{"formula": "amorphous InGaZnO4 of low density (4.75 g/cm³)", "case": "In atom (bonded to 4 O; to 5 O without the defect; 2.37 Å from the defect) at an O vacancy holding two H (charge +2; as one H on metal and a hydroxyl; the missing O was bonded to 2 In and 1 Ga; nearest metals Ga at 1.7 Å, In at 2.0 Å, In at 2.4 Å, Ga at 3.3 Å and Zn at 3.8 Å)", "xc": "DFT-r2SCAN", "remark": "not checked against measurements; a learned potential made the glass; without the cell's charged background, about 0.2 eV higher per unit of positive charge; with the core hole its sign may differ", "initial-state In 1s binding-energy shift (relative to its element's mean in the defect-free film) [eV]": 0.67, "initial-state In 1s binding-energy shift (relative to the same atom without the defect) [eV]": 0.81}